Computed values

HSE06 run on pyrite-type GeN2 [Pa-3], Be substituting for Ge, 1 in 16 finished: ΔE_sub = 1.44 eV